Calculated properties

BiMnSbS$_{4}$ (Cmc2$_{1}$) / HSE06 / calculated E$_{g}$ (direct) 1.99 eV
Ni-Cd-Zn-Al compound Ni$_{8}$Cd$_{2}$Zn$_{5}$Al$_{2}$ (I4/mmm) / r2SCAN / bulk modulus K 144 GPa
scandium titanium nitride ScTi$_{2}$N$_{3}$ (I4/mmm) / r2SCAN / volumetric mass density 5.03 g/cc / energy above the convex hull of competing phases 26 meV per atom / cohesive energy E$_{c}$ 6.63 eV/atom / DOS at the Fermi level 0.35 per eV per atom
TlCO3 (Cmcm) / PBEsol / ΔH$_{f}$ -1.08 eV/atom
Mg-Ir-Zn compound Mg$_{2}$Ir$_{2}$Zn (Immm), (100)-oriented surface / r2SCAN (remark: on (100), C next to Mg, H to Ir and Mg) / dissociative adsorption barrier of gas-phase CH$_{4}$ (r2SCAN) 1.15 eV / kinetic barrier to dissociation of surface-bound CH$_{4}$ with the r2SCAN meta-GGA 1.27 eV / energy of the CH$_{4}$ dissociation transition state with the r2SCAN functional 1.15 eV
K2Ti4O9 (P-3c1), face: (0 0 1) / r2SCAN (remark: with most of the surface rearranged) / weighted surface energy of the Wulff shape 0.46 J/m2 / fractional area of the dominant set of symmetry-equivalent faces on the Wulff polyhedron 53 % / flatness of the minimum-surface-energy crystal shape 2 / elongation of the equilibrium crystal shape 1 / sphericity (Wulff construction) 0.81 / formation energy of a 5-nanometer particle -3.004 eV/atom
gadolinium lutetium aluminum oxide GdLu$_{2}$Al$_{5}$O$_{12}$ (I4$_{1}$/acd) / r2SCAN+rVV10 / G-modulus 114 GPa / elastic modulus (E) 287 GPa
CdIn$_{10}$GeTe$_{12}$Se$_{6}$ (P1) / r2SCAN+rVV10 / volumetric mass density 5.52 g/cc / energy above the convex hull of competing phases 44 meV per atom / cohesive energy E$_{c}$ 3.04 eV/atom
gallium aluminum oxide GaAlO$_{3}$ (Pna2$_{1}$) / r2SCAN+rVV10 / electron effective mass 0.34 m0
TaHS$_{2}$ (P6$_{3}$/mmc) / r2SCAN+rVV10 / volumetric mass density 6.70 g/cc / energy above the convex hull of competing phases -103 meV per atom / cohesive energy E$_{c}$ 5.22 eV/atom
BeNiAl$_{3}$BO$_{8}$ (Pmc2$_{1}$) / r2SCAN+U / calculated electronic band gap 4.67 eV
gadolinium hafnium oxide Gd$_{2}$HfO$_{5}$ (Pnma) / r2SCAN / ΔH$_{f}$ -3.73 eV/atom
magnesium nickel oxide Mg$_{2}$NiO$_{3}$ (C2/m) / r2SCAN+U (on a learned potential's structures, which DFT didn't relax again where its forces were small, with any size correction from that potential's own relaxations) / activation energy for oxygen migration by the vacancy mechanism along the most favourable path 2.29 eV
vanadium molybdenum carbide VMoC (Pnma) / r2SCAN / ΔH$_{f}$ -0.39 eV/atom
rock-salt CaO (Fm-3m) / G0W0 with the Bethe-Salpeter equation (from r2SCAN) / lowest direct exciton energy (G0W0+BSE) 6.37 eV / calculated electron–hole binding energy counted in the optical gap E$_{opt}$ 0.53 eV
Ta-Co-Be compound Ta$_{6}$Co$_{8}$Be$_{15}$ (Fm-3m), (210)-oriented surface, non-spin-polarized / r2SCAN / surface energy 3.03 J/m2
chalcopyrite CuBTe$_{2}$ / DD-RSH-CAM with spin-orbit coupling / calculated electronic band gap 1.59 eV
Ag$_{2}$In$_{6}$Ga$_{2}$As$_{7}$Te$_{3}$ (C2) / r2SCAN / atomic volume 28.6 Å3/atom
Hf7N8 (Fm-3m) / r2SCAN / G-modulus 180 GPa / elastic modulus (E) 436 GPa
ZnTeO4 (I41md) / HSE06 / calculated electronic band gap 1.23 eV
potassium gallium arsenide K$_{3}$GaAs$_{2}$ (Ibam) / HSE06+D3 / calculated electronic band gap 1.49 eV
Mg2Sn2AsP3 (C2) / r2SCAN+rVV10 / ΔH$_{f}$ -0.40 eV/atom
zirconium silicide ZrSi$_{2}$ (Cmcm), elements: metals / r2SCAN / formation energy E$_{f}$ of the most favorable swap defect between two different elements 3.82 eV
SrMgSbCl (R-3m) / r2SCAN+rVV10, without spin-orbit coupling, at 300 K / m*$_{DOS}$,e 1.01 m0 / m*$_{DOS}$,h 2.66 m0